Simulation summary

formula & symmetry & system & theory & calculated smallest direct gap [eV] \\
\hline
HBr phase III & Cmc21 & - & GW (G0W0@PBE) & 7.164 \\
Ga$_3$Al$_5$N$_8$ & P1 & P1 configuration, 50% heteroatomic pairs & r2SCAN & 3.867 \\